{"compound": "amorphous InGaZnO₄ quenched at 270 K/ps", "system": "O atom (bonded to 1 In, 1 Ga and 1 Zn at 1.80 to 2.06 Å), melt-quench model no. 1, without defects", "method": "LAK on r2SCAN geometries", "remark": "such values missed their lab check; a learned potential made the glass", "quadrupole coupling C_Q of ¹⁷O [MHz]": 4.66}
{"compound": "amorphous InGaZnO_x (In/Ga/Zn molar ratio 4/2/3)", "system": "O atom (bonded to 2 In and 2 Ga; 3.00 Å from the defect) at an O vacancy (charge 0; the missing O was bonded to 3 In and 1 Zn; nearest metals In at 1.9 Å, In at 2.2 Å, Zn at 2.3 Å, In at 2.3 Å and Zn at 3.2 Å)", "method": "LAK on r2SCAN geometries", "remark": "such values missed their lab check; a learned potential made the glass; it may ionize in a larger cell", "quadrupole coupling C_Q of ¹⁷O [MHz]": 2.82}
{"compound": "amorphous InGaZnO_x (In/Ga/Zn molar ratio 1/1/2)", "system": "O atom (of a hydroxyl; neighbours Zn at 2.09 Å (which has 4 O), In at 2.32 Å (5 O); H at 0.975 Å; 0.98 Å from the defect) at an O vacancy holding two H (charge +2; as one H on metal and a hydroxyl; the missing O was bonded to 3 In and 1 Zn; nearest metals Zn at 1.9 Å, In at 2.0 Å, In at 2.3 Å, In at 2.9 Å and Zn at 3.7 Å)", "method": "LAK on r2SCAN geometries", "remark": "such values missed their lab check; a learned potential made the glass", "quadrupole coupling C_Q of ¹⁷O [MHz]": -5.80, "field-gradient asymmetry η": 0.81}
{"compound": "amorphous ternary oxide containing indium and gallium in a mole ratio of 1 to 1", "system": "O atom (bonded to 3 In and 1 Ga at 1.87 to 2.41 Å), melt-quench model no. 1, without defects", "method": "LAK on r2SCAN geometries", "remark": "such values missed their lab check; a learned potential made the glass", "quadrupole coupling C_Q of ¹⁷O [MHz]": -1.99}
{"compound": "amorphous ternary oxide containing gallium and zinc in a mole ratio of 1 to 1", "system": "O atom (bonded to 1 Ga and 3 Zn; 2.90 Å from the defect) at interstitial H (charge -1; as H on metal; nearest metals Ga at 1.6 Å, Ga at 2.2 Å, Ga at 3.0 Å, Zn at 3.1 Å and Zn at 3.3 Å)", "method": "r2SCAN meta-GGA", "remark": "such values missed their lab check; a learned potential made the glass; usually not the lowest form at this charge", "quadrupole coupling C_Q of ¹⁷O [MHz]": 2.71, "field-gradient asymmetry η": 0.81}
{"compound": "amorphous InGaZnO_x (In/Ga/Zn molar ratio 5/1/6)", "system": "O atom (bonded to 1 In and 2 Zn; 3.20 Å from the defect) at interstitial H (charge -1; as a hydroxyl; nearest metals Zn at 2.4 Å, Ga at 2.5 Å, Zn at 2.6 Å, In at 2.8 Å and In at 3.0 Å)", "method": "r2SCAN meta-GGA", "remark": "such values missed their lab check; a learned potential made the glass; it may ionize in a larger cell; metals trap two of the electrons, and in HSE06 such forms are almost never as stable as charge +1", "quadrupole coupling C_Q of ¹⁷O [MHz]": 4.31, "field-gradient asymmetry η": 0.43}